| Crystal | Symmetry | System | Functional | Result |
|---|---|---|---|---|
| CuS$_2$O$_7$ | P$\bar{1}$ | at 300 K | r2SCAN | frequency below which heat is carried in 100 nm grains (50%) 59 cm-1 |
| Sr4Zr3TiO12 | P-1 | at 300 K | r2SCAN | frequency below which heat is carried in 100 nm grains (50%) 144 cm-1; frequency below which heat is carried in 100 nm grains (90%) 354 cm-1 |
| chromium carbodiimide | R$\bar{3}$c | at 300 K | r2SCAN | frequency below which heat is carried in 100 nm grains (50%) 120 cm-1; frequency below which heat is carried in 100 nm grains (90%) 253 cm-1 |
| rubidium vanadyl phosphate | P2$_1$2$_1$2$_1$ | at 600 K | r2SCAN+U | frequency below which heat is carried in 100 nm grains (90%) 435 cm-1 |
| Ba2CaWN4 | Fddd | at 300 K | r2SCAN | frequency below which heat is carried in 100 nm grains (50%) 71 cm-1 |